Simulation summary

According to HSE06 on r2SCAN geometries, an O atom (bonded to 2 Ga and 1 Zn at 1.84 to 1.96 Å) in a-GaZnO (Ga:Zn = 1:1) (defect-free, melt-quenched sample 3) (remark: such values missed their lab check; a learned potential made the glass) has a quadrupole coupling C_Q of ¹⁷O of 5.13 MHz.